compound  theory  interfacial energy σ [J/m^2]
film of GdSi on Si(110), with Zr segregation  r²SCAN  0.39